Relaxed structures from a DFT study of interstitial O near the interface of SiO2 on the polar faces of GaN

They can include metastable forms and reference structures, such as a clean host or a free molecule. Learned potentials proposed many of the starting structures, and made any amorphous part.

A periodic cell (Ga79H6N75O74Si33, charge -2), relaxed in r2SCAN:
267
Lattice="11.4786 0 0 -0.4415 11.4701 0 0.483 -0.349 25.1699" pbc="T T T"
N 2.31 8.853 0.405
N 8.464 7.207 0.503
N 4.606 11.114 0.58
N 9.387 4.184 0.67
N 6.263 4.881 0.717
N 3.237 5.736 0.684
N 0.123 6.482 0.687
N 5.423 8.017 0.663
N 1.894 0.46 0.818
N 1.019 3.469 0.816
N 10.714 9.563 0.804
N 7.727 10.361 0.827
N 10.321 1.19 0.88
N 7.209 1.923 0.871
N 4.127 2.72 0.935
Ga 1.888 7.062 1.244
Ga 4.081 9.348 1.208
Ga 3.727 0.88 1.332
Ga 11.13 4.739 1.345
Ga 8.026 5.432 1.269
Ga 10.262 7.736 1.252
Ga 7.206 8.555 1.331
Ga 1.034 10.087 1.308
Ga 6.767 0.117 1.389
Ga 8.985 2.433 1.428
Ga 2.777 3.994 1.408
Ga 5.013 6.204 1.355
Ga 0.571 1.704 1.482
Ga 5.897 3.185 1.508
Ga 9.462 10.89 1.487
N 8.072 5.487 3.244
N 1.906 7.04 3.209
N 10.257 7.768 3.225
N 4.105 9.307 3.194
N 6.767 0.116 3.336
N 3.692 0.873 3.292
N 2.786 3.971 3.329
N 11.153 4.718 3.289
N 5.01 6.251 3.285
N 7.204 8.534 3.273
N 1.028 10.057 3.257
N 0.592 1.669 3.388
N 8.963 2.43 3.366
N 5.895 3.183 3.41
N 9.426 10.84 3.397
Ga 1.923 0.367 3.949
Ga 3.233 5.77 3.918
Ga 0.13 6.515 3.895
Ga 8.517 7.251 3.947
Ga 5.427 8.042 3.927
Ga 2.361 8.803 3.918
Ga 10.744 9.532 3.948
Ga 10.298 1.163 4.022
Ga 7.21 1.893 4.026
Ga 4.108 2.662 3.968
Ga 1.014 3.469 3.969
Ga 9.387 4.226 3.968
Ga 6.329 4.986 3.986
Ga 7.65 10.312 3.991
Ga 4.557 11.068 3.955
N 3.255 5.766 5.84
N 0.138 6.508 5.847
N 1.906 0.357 5.878
N 10.297 1.148 5.945
N 4.118 2.653 5.888
N 1.024 3.455 5.876
N 9.385 4.217 5.904
N 6.322 4.98 5.923
N 8.516 7.253 5.9
N 5.447 8.037 5.886
N 2.37 8.8 5.862
N 10.739 9.537 5.885
N 7.655 10.312 5.936
N 4.566 11.065 5.898
N 7.203 1.895 5.953
Ga 3.664 0.868 6.538
Ga 0.608 1.668 6.547
Ga 2.804 3.973 6.478
Ga 11.171 4.709 6.525
Ga 1.917 7.009 6.498
Ga 1.022 10.049 6.545
Ga 6.761 0.109 6.599
Ga 8.972 2.426 6.588
Ga 5.872 3.188 6.572
Ga 8.076 5.479 6.614
Ga 5.001 6.256 6.574
Ga 10.286 7.766 6.554
Ga 7.206 8.534 6.59
Ga 4.126 9.296 6.579
Ga 9.435 10.822 6.589
N 2.852 3.994 8.351
N 11.166 4.683 8.436
N 1.933 6.99 8.419
N 6.758 0.11 8.544
N 3.644 0.86 8.456
N 0.63 1.675 8.45
N 8.972 2.418 8.511
N 5.873 3.185 8.509
N 5.022 6.262 8.529
N 10.274 7.754 8.499
N 7.215 8.544 8.546
N 4.138 9.295 8.54
N 1.013 10.017 8.474
N 9.458 10.821 8.534
N 8.06 5.468 8.57
Ga 0.167 6.453 9.038
Ga 10.372 1.187 9.15
Ga 4.06 2.662 9.067
Ga 3.242 5.721 9.142
Ga 2.337 8.752 9.114
Ga 1.868 0.354 9.165
Ga 7.202 1.918 9.164
Ga 1.098 3.466 9.194
Ga 9.433 4.192 9.179
Ga 6.28 4.948 9.247
Ga 8.517 7.253 9.217
Ga 5.471 8.014 9.225
Ga 10.758 9.512 9.212
Ga 7.689 10.338 9.206
Ga 4.516 11.127 9.185
N 0.194 6.436 10.909
N 1.815 0.221 11.037
N 10.391 1.216 11.036
N 3.921 2.669 10.96
N 2.38 8.693 11.049
N 7.146 1.941 11.091
N 9.389 4.186 11.127
N 3.195 5.652 11.088
N 7.734 10.37 11.149
N 6.209 4.92 11.248
N 8.48 7.239 11.188
N 5.465 8.014 11.243
N 10.761 9.425 11.233
N 4.467 11.15 11.162
Ga 2.368 3.826 11.287
Ga 4.104 9.325 11.478
Ga 6.74 0.163 11.723
Ga 8.978 2.361 11.707
Ga 5.668 3.078 11.712
Ga 10.327 7.567 11.681
Ga 9.572 10.916 11.696
Ga 11.097 4.811 11.818
Ga 8.004 5.414 11.791
Ga 1.892 6.92 11.77
Ga 1.101 9.964 11.818
Ga 3.465 1.007 11.929
Ga 4.872 6.196 11.946
Ga 7.257 8.612 11.905
Ga 0.71 1.397 12.263
N 0.83 3.494 12.496
O 10.57 6.162 13.134
O 5.068 2.188 13.243
O 10.857 0.157 13.341
O 2.286 1.352 13.287
H 1.734 6.852 13.286
O 6.621 -0.168 13.47
O 8.899 1.951 13.485
H 1.011 3.582 13.497
O 8.145 5.356 13.605
O 1.475 9.638 13.58
O 7.387 8.941 13.714
O 4.739 6.353 13.786
Si 9.75 0.887 14.335
Si 9.554 5.65 14.3
Si 7.022 10.352 14.441
Si 4.985 2.502 14.814
Si 2.349 9.5 14.901
O 8.396 11.135 14.915
O 6.069 3.716 15.002
O 10.112 4.321 15.033
O 3.161 8.096 14.986
O 3.495 10.653 14.958
Si 3.886 6.664 15.119
O 3.538 3.034 15.313
O 2.718 5.522 15.308
O 9.58 6.883 15.355
O 10.523 1.707 15.516
O 5.379 1.236 15.749
O 0.953 3.515 15.729
O 6.024 10.23 15.733
Si 2.471 4.051 15.934
Si 10.854 3.229 15.966
Si 4.68 11.115 15.955
O 7.355 5.869 16.145
O 1.456 9.605 16.249
Si 6.778 4.337 16.285
Si 8.485 6.995 16.514
O 4.747 6.71 16.552
O 8.121 8.568 16.721
O 7.915 3.311 16.792
O 10.442 9.929 16.876
O 10.355 3.376 17.532
O 2.637 4.15 17.523
O 5.659 4.438 17.463
Si 0.453 9.633 17.478
Si 8.967 9.711 17.512
O 4.197 10.849 17.487
O 8.065 11.036 17.735
Si 5.249 5.946 17.91
O 9.098 6.543 17.946
Si 8.833 3.239 18.125
O 0.485 8.204 18.278
O 0.886 10.819 18.524
O 6.57 6.483 18.754
O 8.572 1.866 18.929
Si 2.721 4.899 18.928
Si 4.845 -0.131 19.005
O 4.033 5.858 18.972
O 9.332 9.242 19.033
Si 7.976 0.368 19.05
Si 8.108 6.022 19.119
O 6.383 0.335 19.183
O 8.364 4.416 19.155
O 1.422 5.833 19.184
O 3.951 1.204 19.255
Si 0.961 7.337 19.563
O 2.854 3.69 19.98
O 3.994 10.094 19.994
Si 1.169 -0.115 20.052
O 2.244 8.079 20.206
O 1.622 1.422 20.289
Si 3.099 2.129 20.283
Si 9.405 10.144 20.381
O 8.109 11.106 20.39
O 8.563 6.674 20.519
O 10.665 11.15 20.477
O 11.212 7.17 20.631
Si 2.848 9.402 20.92
O 1.647 10.479 21.05
Si 9.769 7.404 21.316
O 9.493 8.992 21.498
O 3.96 2.197 21.649
O 5.358 0.033 22.315
O 3.245 8.937 22.433
Si 4.837 1.473 22.78
O 9.696 6.779 22.836
O 5.738 8.957 23.375
O 6.054 2.237 23.539
O 4.939 4.476 23.469
O 11.074 4.584 23.505
O 2.343 5.045 23.527
O 1.14 7.639 23.472
O 9.797 2.224 23.58
O 8.377 4.404 23.589
O 6.992 6.561 23.634
O 1.127 1.178 23.695
O 7.799 -0.251 23.772
O 4.293 6.911 23.769
O 8.318 8.636 23.82
Si 2.301 8.697 23.756
O 1.646 10.194 23.843
O 9.918 10.648 23.802
Ga 5.61 10.696 23.767
O 3.701 1.03 23.919
Ga 6.619 4.003 23.948
Ga 0.772 5.893 23.907
Si 8.542 7.053 23.942
Si 9.803 3.762 24.019
Ga 10.864 0.888 24.088
Si 3.793 5.383 24.063
Si 5.752 7.56 24.066
Si 2.316 0.271 24.234
Si 8.453 10.17 24.232
H 7.665 1.533 25.016
H 1.507 3.065 24.963
H 11.142 9.332 24.957
H 4.698 2.392 25.091

A periodic cell (Ga79H6N75O74Si33), relaxed in HSE06:
267
Lattice="11.4786 0 0 -0.4415 11.4701 0 0.483 -0.349 25.1699" pbc="T T T"
N 2.301 8.861 0.446
N 8.454 7.219 0.515
N 4.588 11.125 0.616
N 9.376 4.196 0.705
N 3.22 5.743 0.72
N 0.116 6.492 0.723
N 5.407 8.022 0.697
N 6.243 4.891 0.75
N 10.705 9.575 0.831
N 1.885 0.471 0.854
N 10.307 1.201 0.914
N 7.191 1.936 0.906
N 1.005 3.478 0.854
N 7.713 10.363 0.856
N 4.105 2.73 0.971
Ga 4.068 9.359 1.226
Ga 8.008 5.445 1.266
Ga 1.877 7.073 1.269
Ga 10.251 7.746 1.258
Ga 7.192 8.557 1.331
Ga 1.024 10.099 1.321
Ga 6.751 0.124 1.395
Ga 3.713 0.893 1.361
Ga 8.97 2.444 1.44
Ga 2.758 4.005 1.437
Ga 11.119 4.75 1.365
Ga 4.992 6.212 1.376
Ga 0.558 1.713 1.503
Ga 5.873 3.196 1.528
Ga 9.449 10.899 1.496
N 10.243 7.78 3.244
N 4.082 9.323 3.224
N 3.67 0.895 3.338
N 11.14 4.729 3.32
N 8.051 5.502 3.255
N 4.977 6.262 3.315
N 1.891 7.051 3.251
N 7.18 8.541 3.282
N 1.014 10.074 3.283
N 6.742 0.126 3.351
N 0.575 1.682 3.422
N 8.942 2.444 3.39
N 5.859 3.198 3.44
N 2.759 3.983 3.369
N 9.409 10.849 3.418
Ga 3.207 5.774 3.95
Ga 0.112 6.527 3.902
Ga 8.498 7.266 3.934
Ga 5.403 8.055 3.924
Ga 2.34 8.819 3.932
Ga 10.734 9.544 3.945
Ga 1.903 0.38 3.967
Ga 10.279 1.174 4.02
Ga 7.181 1.906 4.009
Ga 4.075 2.685 4.002
Ga 0.993 3.479 3.996
Ga 9.367 4.246 3.959
Ga 6.307 5.004 3.978
Ga 7.627 10.32 3.972
Ga 4.534 11.083 3.963
N 1.885 0.376 5.92
N 7.164 1.914 5.944
N 0.991 3.46 5.925
N 9.364 4.244 5.907
N 6.295 5.004 5.924
N 3.219 5.757 5.895
N 0.118 6.519 5.874
N 8.495 7.276 5.894
N 5.412 8.051 5.896
N 2.342 8.823 5.894
N 10.736 9.551 5.896
N 7.624 10.32 5.926
N 4.534 11.088 5.926
N 10.274 1.159 5.963
N 4.069 2.692 5.95
Ga 8.931 2.451 6.527
Ga 11.14 4.727 6.525
Ga 1.897 7.032 6.503
Ga 10.261 7.784 6.53
Ga 9.405 10.815 6.539
Ga 6.744 0.126 6.565
Ga 3.643 0.893 6.553
Ga 0.58 1.669 6.556
Ga 5.849 3.217 6.55
Ga 2.743 3.987 6.56
Ga 8.047 5.507 6.58
Ga 4.972 6.271 6.567
Ga 7.176 8.542 6.564
Ga 4.101 9.311 6.577
Ga 1.003 10.072 6.569
N 1.92 7.029 8.43
N 6.75 0.131 8.523
N 3.635 0.9 8.506
N 0.587 1.654 8.506
N 8.915 2.448 8.451
N 5.842 3.229 8.495
N 2.713 3.988 8.503
N 11.134 4.699 8.467
N 8.029 5.502 8.541
N 4.976 6.269 8.53
N 10.252 7.778 8.483
N 7.183 8.544 8.528
N 0.999 10.073 8.544
N 9.423 10.796 8.489
N 4.112 9.316 8.557
Ga 10.252 1.161 9.01
Ga 0.151 6.501 8.993
Ga 7.161 1.944 9.111
Ga 4.056 2.717 9.078
Ga 9.364 4.212 9.118
Ga 2.319 8.779 9.138
Ga 7.661 10.328 9.148
Ga 4.529 11.136 9.136
Ga 1.899 0.386 9.189
Ga 0.964 3.436 9.178
Ga 6.264 4.991 9.217
Ga 3.206 5.753 9.175
Ga 8.498 7.272 9.188
Ga 5.445 8.022 9.204
Ga 10.729 9.521 9.197
N 10.149 1.169 10.881
N 0.213 6.489 10.859
N 4.05 2.766 10.956
N 7.112 1.952 11.059
N 9.345 4.199 11.058
N 3.223 5.724 11.097
N 2.361 8.752 11.085
N 7.728 10.34 11.094
N 4.534 11.146 11.12
N 1.623 0.215 11.178
N 0.882 3.383 11.194
N 6.235 4.999 11.231
N 8.485 7.256 11.165
N 5.46 8.052 11.223
N 10.725 9.418 11.241
Ga 4.099 9.338 11.474
Ga 11.102 4.81 11.591
Ga 6.828 0.141 11.667
Ga 0.33 1.565 11.736
Ga 8.891 2.415 11.653
Ga 5.78 3.195 11.683
Ga 10.32 7.546 11.657
Ga 9.518 10.882 11.659
Ga 2.713 3.937 11.785
Ga 8.029 5.454 11.773
Ga 1.89 6.947 11.776
Ga 7.251 8.606 11.876
Ga 1.018 9.892 11.921
Ga 4.044 1.142 11.951
Ga 4.896 6.268 11.951
O 2.283 0.889 12.341
O 10.621 6.022 13.046
O 10.912 0.332 13.166
O 5.037 2.158 13.245
H 2.711 3.916 13.315
H 1.676 6.897 13.291
O 6.635 -0.149 13.413
O 8.935 2.029 13.427
O 8.191 5.303 13.566
O 7.397 8.964 13.662
O 1.455 9.684 13.658
O 4.794 6.375 13.779
Si 9.799 0.95 14.244
Si 9.61 5.576 14.251
Si 7.056 10.376 14.383
O 8.469 11.151 14.739
Si 5.01 2.475 14.861
O 3.186 8.077 14.933
Si 2.378 9.477 14.944
O 6.096 3.676 14.953
O 10.16 4.266 14.994
O 3.526 10.641 14.965
Si 3.941 6.663 15.12
O 3.543 2.94 15.339
O 2.813 5.49 15.309
O 9.632 6.833 15.274
O 10.58 1.689 15.45
O 5.428 1.199 15.741
O 0.999 3.487 15.696
O 6.085 10.248 15.686
Si 10.908 3.201 15.944
Si 2.502 4.032 15.93
Si 4.723 11.081 15.972
O 7.401 5.852 16.07
Si 6.819 4.332 16.236
O 1.53 9.555 16.303
O 4.802 6.745 16.535
Si 8.55 6.957 16.454
O 7.945 3.303 16.744
O 8.207 8.531 16.668
O 10.507 9.88 16.867
O 5.675 4.442 17.378
O 10.385 3.328 17.491
O 2.645 4.144 17.512
Si 0.499 9.59 17.514
Si 9.031 9.662 17.501
O 4.248 10.81 17.491
O 8.121 10.985 17.694
Si 5.293 5.941 17.879
O 9.144 6.487 17.882
Si 8.86 3.205 18.082
O 0.529 8.169 18.311
O 0.919 10.794 18.531
O 6.626 6.449 18.704
O 8.591 1.826 18.859
Si 2.765 4.879 18.924
O 4.078 5.837 18.933
Si 4.893 -0.178 19.023
Si 8.024 0.323 19.008
O 9.385 9.21 19.02
O 8.402 4.379 19.11
Si 8.161 5.986 19.073
O 6.435 0.271 19.154
O 1.474 5.807 19.216
O 4.01 1.16 19.28
Si 1 7.304 19.601
O 2.926 3.658 19.948
O 4.038 10.05 20.007
Si 1.208 -0.133 20.056
O 2.276 8.056 20.241
O 1.661 1.406 20.268
Si 3.141 2.101 20.281
Si 9.448 10.114 20.368
O 8.164 11.086 20.351
O 8.616 6.64 20.466
O 10.71 11.111 20.483
O 11.245 7.14 20.66
Si 2.88 9.382 20.941
O 1.696 10.474 21.049
Si 9.785 7.376 21.307
O 9.504 8.963 21.483
O 3.963 2.191 21.665
O 5.355 0.049 22.351
O 3.248 8.936 22.466
Si 4.828 1.484 22.811
O 9.661 6.77 22.83
O 5.727 8.966 23.425
O 4.934 4.505 23.498
O 1.14 7.647 23.519
O 9.788 2.242 23.623
O 6.03 2.256 23.581
O 8.366 4.423 23.643
O 11.059 4.605 23.55
O 2.336 5.046 23.567
O 1.118 1.182 23.746
O 6.974 6.574 23.663
O 7.786 -0.24 23.826
O 4.271 6.927 23.817
O 8.314 8.645 23.836
Si 2.304 8.702 23.784
Ga 5.601 10.706 23.793
O 9.904 10.658 23.847
Ga 0.773 5.9 23.932
Si 8.527 7.061 23.945
O 1.658 10.201 23.881
O 3.693 1.042 23.951
Ga 6.605 4.016 23.968
Ga 10.852 0.899 24.11
Si 9.793 3.779 24.052
Si 3.782 5.394 24.094
Si 5.736 7.566 24.098
Si 2.314 0.279 24.266
Si 8.44 10.174 24.26
H 1.497 3.071 25.003
H 11.133 9.348 24.987
H 7.644 1.549 25.052
H 4.67 2.395 25.127

A periodic cell (Ga79H6N75O74Si33, charge -1, net moment 1 μB), relaxed in HSE06:
267
Lattice="11.4786 0 0 -0.4415 11.4701 0 0.483 -0.349 25.1699" pbc="T T T"
N 2.309 8.87 0.437
N 8.463 7.227 0.513
N 4.601 11.136 0.609
N 9.386 4.204 0.699
N 6.255 4.899 0.743
N 3.233 5.753 0.713
N 0.123 6.499 0.719
N 5.419 8.033 0.69
N 1.016 3.488 0.848
N 10.714 9.584 0.826
N 7.724 10.375 0.848
N 1.895 0.479 0.851
N 10.317 1.21 0.907
N 7.204 1.944 0.898
N 4.121 2.74 0.964
Ga 4.08 9.369 1.221
Ga 8.02 5.453 1.271
Ga 1.887 7.081 1.265
Ga 10.26 7.756 1.259
Ga 7.204 8.569 1.334
Ga 1.033 10.107 1.321
Ga 6.765 0.135 1.397
Ga 3.725 0.903 1.356
Ga 8.982 2.453 1.442
Ga 2.772 4.014 1.432
Ga 11.128 4.758 1.366
Ga 5.007 6.222 1.372
Ga 0.568 1.723 1.5
Ga 5.889 3.205 1.528
Ga 9.459 10.909 1.496
N 1.907 7.061 3.238
N 10.255 7.791 3.24
N 4.102 9.333 3.211
N 6.764 0.138 3.349
N 3.688 0.905 3.326
N 11.151 4.739 3.316
N 8.068 5.511 3.254
N 4.999 6.273 3.308
N 7.199 8.555 3.281
N 1.027 10.083 3.276
N 0.589 1.695 3.414
N 8.959 2.454 3.386
N 5.883 3.207 3.435
N 2.777 3.995 3.358
N 9.423 10.863 3.411
Ga 3.227 5.787 3.943
Ga 0.127 6.54 3.9
Ga 8.513 7.275 3.942
Ga 5.423 8.066 3.928
Ga 2.36 8.829 3.923
Ga 10.743 9.557 3.947
Ga 1.919 0.393 3.961
Ga 10.294 1.185 4.026
Ga 7.203 1.916 4.025
Ga 4.097 2.697 3.995
Ga 1.009 3.492 3.992
Ga 9.381 4.252 3.972
Ga 6.326 5.012 3.987
Ga 7.646 10.333 3.986
Ga 4.555 11.093 3.959
N 1.905 0.391 5.903
N 4.099 2.705 5.931
N 1.012 3.479 5.914
N 9.379 4.246 5.917
N 6.319 5.011 5.927
N 3.247 5.776 5.879
N 0.136 6.536 5.862
N 8.512 7.282 5.898
N 5.44 8.064 5.891
N 2.369 8.833 5.872
N 10.744 9.568 5.89
N 7.65 10.335 5.935
N 4.562 11.097 5.909
N 10.295 1.172 5.959
N 7.194 1.924 5.956
Ga 3.671 0.905 6.534
Ga 2.774 4.003 6.54
Ga 11.157 4.745 6.523
Ga 1.918 7.045 6.493
Ga 10.277 7.799 6.536
Ga 1.023 10.077 6.544
Ga 6.763 0.137 6.587
Ga 0.599 1.686 6.553
Ga 8.961 2.451 6.57
Ga 5.874 3.224 6.569
Ga 8.067 5.513 6.604
Ga 5.001 6.285 6.572
Ga 7.201 8.557 6.58
Ga 4.126 9.325 6.577
Ga 9.428 10.839 6.571
N 1.941 7.042 8.411
N 6.767 0.141 8.534
N 3.665 0.912 8.46
N 0.621 1.687 8.488
N 8.96 2.436 8.499
N 5.869 3.228 8.509
N 2.758 4.018 8.464
N 11.148 4.727 8.453
N 5.018 6.285 8.525
N 10.267 7.797 8.478
N 7.214 8.564 8.538
N 4.142 9.33 8.543
N 1.02 10.064 8.49
N 9.451 10.835 8.519
N 8.052 5.503 8.563
Ga 0.17 6.527 8.993
Ga 1.92 0.378 9.121
Ga 10.326 1.179 9.108
Ga 4.066 2.721 9.073
Ga 1.011 3.487 9.142
Ga 9.394 4.213 9.148
Ga 2.347 8.794 9.123
Ga 7.19 1.944 9.155
Ga 3.24 5.779 9.156
Ga 8.521 7.284 9.207
Ga 5.474 8.04 9.216
Ga 10.758 9.542 9.204
Ga 7.684 10.352 9.188
Ga 4.538 11.157 9.158
Ga 6.278 4.986 9.251
N 4.004 2.747 10.946
N 0.231 6.527 10.856
N 1.907 0.253 11.05
N 10.371 1.194 11.012
N 7.171 1.949 11.092
N 0.961 3.498 11.106
N 9.382 4.188 11.087
N 3.266 5.785 11.063
N 2.392 8.774 11.057
N 7.741 10.384 11.12
N 4.497 11.192 11.132
N 8.511 7.264 11.184
N 5.493 8.073 11.232
N 10.782 9.453 11.203
N 6.233 4.957 11.256
Ga 4.126 9.371 11.467
Ga 11.138 4.842 11.581
Ga 6.777 0.166 11.722
Ga 0.664 1.643 11.675
Ga 8.98 2.381 11.715
Ga 5.739 3.104 11.722
Ga 10.355 7.592 11.653
Ga 9.55 10.882 11.732
Ga 3.632 1.086 11.85
Ga 2.753 4.014 11.764
Ga 8.038 5.437 11.777
Ga 1.921 6.991 11.756
Ga 7.28 8.639 11.9
Ga 1.082 9.996 11.857
Ga 4.925 6.279 11.955
O 2.085 1.457 12.965
O 10.657 6.013 13.06
O 4.99 2.105 13.211
H 2.77 4.093 13.292
H 1.721 6.891 13.27
O 10.675 -0.08 13.367
O 6.108 11.207 13.434
O 8.899 1.893 13.457
O 8.209 5.296 13.569
O 1.469 9.664 13.597
O 7.428 8.947 13.7
O 4.763 6.393 13.787
Si 9.636 5.543 14.246
Si 9.702 0.795 14.329
Si 6.971 10.316 14.451
Si 4.984 2.428 14.809
O 6.08 3.632 14.933
Si 2.321 9.464 14.927
O 10.153 4.202 14.964
O 3.142 8.069 14.981
O 3.427 10.654 14.995
O 8.245 11.182 15
Si 3.907 6.655 15.13
O 3.535 2.924 15.326
O 2.789 5.473 15.335
O 9.643 6.775 15.303
O 10.561 1.613 15.45
O 5.404 1.165 15.721
O 0.981 3.441 15.697
O 5.94 10.124 15.703
Si 10.89 3.127 15.917
Si 2.484 3.994 15.919
Si 4.648 11.06 15.975
O 7.381 5.805 16.072
Si 6.791 4.284 16.218
O 1.421 9.531 16.259
O 4.782 6.722 16.545
Si 8.531 6.907 16.452
O 7.912 3.257 16.744
O 8.167 8.477 16.664
O 10.429 9.89 16.894
O 5.647 4.403 17.364
O 10.359 3.277 17.468
O 2.625 4.089 17.51
Si 0.435 9.593 17.499
Si 8.951 9.629 17.503
O 4.186 10.827 17.509
O 8.009 10.92 17.733
Si 5.27 5.899 17.873
O 9.12 6.451 17.889
Si 8.841 3.158 18.068
O 0.482 8.18 18.317
O 0.886 10.796 18.51
O 6.602 6.393 18.716
O 8.571 1.783 18.86
Si 2.729 4.851 18.906
O 4.055 5.789 18.931
Si 4.84 -0.166 19.032
Si 7.965 0.297 19.032
O 9.309 9.165 19.023
O 8.393 4.333 19.108
Si 8.14 5.937 19.074
O 6.376 0.29 19.198
O 1.444 5.802 19.168
O 3.954 1.168 19.29
Si 0.973 7.292 19.579
Si 1.16 -0.156 20.042
O 2.844 3.651 19.966
O 3.989 10.058 20.014
O 2.257 8.026 20.228
O 1.615 1.377 20.298
Si 3.084 2.097 20.296
Si 9.396 10.083 20.358
O 8.111 11.055 20.374
O 10.657 11.086 20.448
O 8.601 6.591 20.471
O 11.229 7.114 20.652
Si 2.838 9.362 20.929
O 1.627 10.426 21.035
Si 9.768 7.349 21.296
O 9.483 8.934 21.476
O 3.928 2.193 21.67
O 5.35 0.058 22.346
O 3.229 8.927 22.451
Si 4.821 1.493 22.801
O 9.659 6.763 22.829
O 5.727 8.978 23.417
O 4.94 4.516 23.491
O 11.068 4.609 23.543
O 1.131 7.659 23.524
O 9.8 2.248 23.614
O 6.03 2.267 23.56
O 8.371 4.42 23.634
O 2.344 5.063 23.561
O 1.127 1.19 23.741
O 6.981 6.583 23.658
O 7.794 -0.234 23.814
O 4.282 6.937 23.81
Si 2.301 8.709 23.782
O 8.319 8.653 23.834
Ga 5.607 10.719 23.787
O 9.911 10.666 23.835
Ga 0.776 5.908 23.932
Si 8.533 7.069 23.946
O 1.667 10.212 23.874
O 3.701 1.05 23.955
Si 9.8 3.784 24.047
Ga 6.61 4.022 23.964
Ga 10.861 0.905 24.107
Si 3.791 5.406 24.089
Si 5.745 7.578 24.094
Si 2.321 0.288 24.267
Si 8.448 10.183 24.254
H 7.66 1.557 25.045
H 1.506 3.083 24.997
H 11.141 9.355 24.981
H 4.688 2.406 25.12
